{"formula": "Sn at the (310)[001] Σ5 STGB of bcc Mo", "case": "substitutional solute on the Mo site, 1.27 atoms nm⁻²", "xc": "r2SCAN", "d_min(Sn-Mo) [angstrom]": 2.72, "net atomic charge of the Sn solute from Bader analysis [e]": -0.22, "additional expansion perpendicular to the boundary plane vs. the clean boundary [angstrom]": 0.06}